First-principles data

transition-state theory with Eckart tunneling on r²SCAN-D4//ωB97X-D3(BJ) gives the gas-phase protolysis Pt(MeCp)(CH3)3 + (CH3)3CNH2 → Pt((CH3)3CNH)(MeCp)(CH3)2 + CH4 (remark: the same calculation in ωB97M-V missed its lab check on rates) a log10 of the rate constant in cm³ molecule⁻¹ s⁻¹ (100 °C, high-pressure limit) of -38.3, a log10 of the rate constant in cm³ molecule⁻¹ s⁻¹ (200 °C, high-pressure limit) of -33.7, a log10 of the rate constant in cm³ molecule⁻¹ s⁻¹ (300 °C, high-pressure limit) of -30.7 and a log10 of the rate constant in cm³ molecule⁻¹ s⁻¹ (400 °C, high-pressure limit) of -28.4.
r2SCAN predicts that an O atom (bonded to 1 In and 2 Zn at 1.91 to 2.09 Å) in a-In-Zn-O (cation ratio In:Zn = 1:3) (defect-free, melt-quenched sample 6) (remark: such values missed their lab check; a learned potential made the glass) has a quadrupole coupling C_Q of ¹⁷O of 5.15 MHz and a field-gradient asymmetry η of 0.32.
r2SCAN gives an O atom (bonded to 4 Zn; 2.93 Å from the defect) at interstitial H (charge -1; as a hydroxyl; nearest metals Zn at 2.3 Å, Zn at 2.3 Å, Zn at 2.6 Å, In at 2.6 Å and In at 2.6 Å) in a-In-Zn-O (cation ratio In:Zn = 1:5) (remark: not checked against measurements; a learned potential made the glass; metals trap two of the electrons, and in HSE06 such forms are almost never as stable as charge +1; without the cell's charged background, about 0.2 eV higher per unit of positive charge; with the core hole its sign may differ) an initial-state O 1s binding-energy shift (relative to its element's mean in the defect-free film) of -0.24 eV and an initial-state O 1s binding-energy shift (relative to the same atom without the defect) of -0.40 eV.
G0W0@ωB97X-D3(BJ)//ωB97X-D3(BJ) gives gaseous GeCl3 (name: trichlorogermyl radical) (remark: not checked against measurements) a binding energy of occupied level 13 (counted from the highest, with levels of like energy grouped) of 26.3 eV.
HSE06 on r²SCAN+rVV10 geometries predicts that Lu-substituted polar orthorhombic Hf0.5Zr0.5O2 with Lu on 6.25% of cation sites and 1.56% of the O sites vacant to compensate it ((001) film with εxx = εyy = -2% in the film plane, one Hf15Zr15Lu2O63 SQS supercell, homogeneous reversal, former spacer layers carrying the polarization afterwards and former polar layers acting as spacers) (remark: not checked against measurements) has a switching barrier of 49.9 meV per formula unit.
harmonic transition-state theory on RPBE//rev-vdW-DF2 predicts that the reaction Co(acac)3* → Co(acac)2* + acac* on Al/Co-terminated CoAl(110) (acac: acetylacetonate) (remark: the program warned about an electronic state; DFT didn't follow the whole path) has a log10 of the backward rate constant in s⁻¹ (300 °C, per site at unit coverages) of 4.2.
PBEsol gives the band of the Mo-O stretch of O bonded to Mo and W (mixed with the W-O stretch of O bonded to Mo and W; one mode per cell) at the reacting site after the step MoO2Cl2 → MoO2Cl* + Cl* on clean (110) surface of tungsten (1.1 nm² supercell) (remark: such values missed their lab check in r2SCAN+rVV10; the product may have lower forms) a harmonic wavenumber of 646 cm-1.
PBEsol ΔSCF on r²SCAN+rVV10 geometries predicts that a surface Rh atom (bonded to 9 Rh, and to W of the adsorbate; 0.2 Å above the adsorbate-free surface's top heavy atom) beside the adsorbed product of the step WF6 → WF5* + F* on bare Rh(111) (coverage 1.01 per nm²) (remark: its lab check passed, but had no case like this; the product may have lower forms) has a core-level Rh 3d5/2 binding energy (from the Fermi level, calibrated to one measured line) of 307.36 eV and a core-level Rh 3d5/2 binding-energy shift (relative to the substrate's own line) of 0.14 eV.
harmonic transition-state theory on r²SCAN+rVV10//rev-vdW-DF2 predicts that the reaction Co(CO)3(NO)* → Co(CO)2(NO)* + CO* on Si-terminated CoSi2(111) precovered with 3.6 CO per nm² (1.12 nm² cell) (remark: the same calculation in rev-vdW-DF2 missed its lab check on clean surfaces' barriers; any barrier to entering the layer is left out; may be too fast, as any rise to the separated fragments isn't counted) has a log10 of the reaction probability per collision from the gas (300 °C, if the layer doesn't block it) of -4.0.
r2SCAN gives NbP (I41md) (NbAs-type structure, in tension along [001], other stresses relaxed) a distance between the Nb-P neighbours that the load stretches most (at 0% tensile strain) of 2.540 Å, a distance between the Nb-P neighbours that the load stretches most (at 1% tensile strain) of 2.547 Å, a distance between the Nb-P neighbours that the load stretches most (at 2.5% tensile strain) of 2.558 Å, a distance between the Nb-P neighbours that the load stretches most (at 5% tensile strain) of 2.578 Å, a distance between the Nb-P neighbours that the load stretches most (at 7.5% tensile strain) of 2.598 Å and a distance between the Nb-P neighbours that the load stretches most (at 10% tensile strain) of 2.620 Å.
HSE06 predicts that a defect pair of a substitutional indium impurity and a substitutional carbon impurity in Si (charge 0, spin 1/2, about Cs symmetry, nucleus: Si with 4 Si at 2.36 Å, 3.78 Å from the atom with the most spin, mean of 2 alike, the lower in isotropic coupling's size of 2 such) (remark: the cell is far too small for this state) has a net spin on the atom (in its Voronoi cell) of 0.014 electrons and a net p spin on the atom (in its PAW sphere) of 0.007 electrons.
DD-r²SCAN gives a defect pair of a sodium interstitial and substitutional germanium on the silicon site in alpha-quartz SiO2 (P3_221) (spin state with total moment 0 μB for defect charge +1 and 1 μB for defect charge 0, metastable form of the defect at charge 0) (remark: one charge is never the lowest (negative U)) a mass-weighted displacement ΔQ between the charge states (+1/0) of 5.42 amu^½ Å and a largest displacement of an atom between the charge states (+1/0) of 0.48 Å.
HSE06 + one-dimensional multiphonon theory predicts that Pb on Zn's site in wurtzite ZnO (P63mc) (net spin 1 μB at charge +1 and 0 μB at charge 0) (remark: other routes probably dominate; depends on where the coupling is taken; such values missed their lab check badly, and real capture can be far faster) has a direct multiphonon capture cross-section at 300 K (hole capture at charge 0) of 1.8e-19 cm², a direct multiphonon capture cross-section at 150 K (hole capture at charge 0) of 8.7e-20 cm², a direct multiphonon capture cross-section at 450 K (hole capture at charge 0) of 3.7e-19 cm², a direct multiphonon capture coefficient at 300 K (hole capture at charge 0) of 1.6e-12 cm³/s and an activation energy of the capture cross-section near 300 K (hole capture at charge 0) of 0.04 eV.
HSE06 ΔSCF on r²SCAN+rVV10 geometries gives a Cl atom (in CH3AlCl; bonded to Al, and to Ga of the surface) of reacted AlMe2Cl (split into CH3AlCl (on Ga and O) and CH3 (on Ga)) on bare β-Ga2O3(010) (coverage 0.73 per nm²) (remark: not checked against measurements; the surface is metastable, as it has a lower form; other products may be lower) a core-level Cl 2p3/2 binding-energy shift (relative to Cl bonded to Al in gaseous AlMe2Cl) of 0.55 eV.
PBEsol on r²SCAN+rVV10 geometries gives a self-supporting (110) sphalerite-type GaN film (F-43m) containing 10 cation layers (indexing cell 4.5 × 4.5 × 4.5 Å, surface cell 2×2, H2O coverage per face: 3 per 57 Å²) (remark: the same calculation in r2SCAN+rVV10 missed its lab check) a surface energy (mean of both faces, relative to the crystal and free H2O at 0 K) of 0.00 J/m² and an energy change from the bare film (per H2O taken up, negative if favorable) of -2.309 eV.
HSE06 gives a defect pair of a magnesium vacancy and substitutional scandium on the magnesium site in Mg1 O1 (charge +2, spin 3/2, about C2v symmetry, nucleus: O with 5 Mg at 2.09 to 2.20 Å, 2.97 Å from the atom with the most spin, mean of 2 alike) a net p spin on the atom (in its PAW sphere) of 0.452 electrons.
PBEsol on r²SCAN+rVV10 geometries predicts that a wurtzite-phase AlN (0001) layer between two grounded Ru (0001) contacts (8 cation planes thick, hcp Ru strained to fit the film, abrupt single-domain model, with 2/3 N added for each outermost cation at its top interface, polarized toward the top interface) (remark: not checked against measurements; sensitive to the k-mesh in the reference capacitor) has a shift of the top interface's electron barrier from the stoichiometric interface's of -0.16 eV.
r2SCAN predicts that interstitial H near the interface of HfO2 on Si(001) (0.1 Å into the amorphous HfO2 from interface 2, the lower (001) face of Si against HfO2, bonded to 2 Si at charge +1, bonded to 1 Si at charge -1, Fermi level at the VBM of Si, against H2 molecules) (remark: one site in one model; its rebonding leaves an atom further out short of a bond; not checked against measurements) has a formation energy (charge 0) of 0.84 eV.
DD-r²SCAN gives a defect pair of substitutional silicon on the aluminum site and substitutional magnesium on the aluminum site in sapphire (Al2O3) (global-minimum configuration found for each charge state) (remark: the supercell may bias an open shell's anisotropy; not checked against measurements) a lowest principal value of the elastic dipole (positive if it expands the crystal) (charge +1, Fermi level at the valence band top) of 0.2 eV, a middle principal value of the elastic dipole (positive if it expands the crystal) (charge +1, Fermi level at the valence band top) of 3.1 eV and a highest principal value of the elastic dipole (positive if it expands the crystal) (charge +1, Fermi level at the valence band top) of 9.9 eV.
r²SCAN+rVV10 gives the band of the antisymmetric N-H stretch of NH2 bonded to Si (the higher in wavenumber of 2 such; one mode per cell) at the reacting site before the step N-H* + Hf(NMe2)4 → N-Hf(NMe2)3* + HNMe2 on a-Si3N4 with 4.3 NH2 sites/nm² and 4.3 NH sites/nm² (1.2 nm² supercell) (remark: not checked against measurements; one small patch, and a learned potential made the glass) an infrared intensity (per cell, field normal to the surface) of 3.0 km/mol.
r²SCAN+rVV10 predicts that (Mg, Si) co-doped layered hexagonal AlN with 16.7% Mg and 16.7% Si on the cation sites, layers held flat (pinned to the wurtzite polymorph's (0001) surface mesh, biaxial in-plane strain of -1%, cation disorder from a single Al32Mg8Si8N48 SQS) (remark: not checked against measurements) has an energy relative to the wurtzite film of 505.0 meV per formula unit.
r²SCAN on HSE06 geometries predicts that a defect pair of an aluminum vacancy and substitutional beryllium on the aluminum site in Al1 N1 (charge -1, spin 3/2, about Cs symmetry, nucleus: Al with 4 N at 1.87 to 1.89 Å, 5.02 Å from the atom with the most spin) (remark: a state with opposed spins is lower; the ground state is unsure) has a net spin on the atom (in its Voronoi cell) of 0.002 electrons.
rev-vdW-DF2 on r²SCAN+rVV10 geometries gives the reaction Si-H + H2 → Si-H + H2 of one molecule with one Si-H bond in hydrogenated amorphous silicon carbon nitride (SiCN:H) with 21 at.% H (model composition Si46N32C26H28) (one site selected as typical, initial bond length 1.46 Å, attacked Si linked to 1 H and 3 N, leaving-group H to 1 Si) (remark: the same calculation in r2SCAN+rVV10 missed its lab check on reaction energies; the glass is a bond-switching model; this glass's gap and easiest reactions may be those of defects; an exchange, so it measures only a rearrangement of the glass) a reaction energy (from the free gas and the empty glass, with the by-product removed to the gas, negative if favourable) of 0.00 eV.
HSE06 gives an N vacancy near the interface of Si3N4 on polar GaN surfaces (1.2 Å deep in a-Si3N4 on Ga-face GaN (0001), interface 1) (remark: one site in one model; the glass itself may hold the carrier; this method missed its lab check) a transition level above valence band of GaN (+3/+1) of 0.86 eV.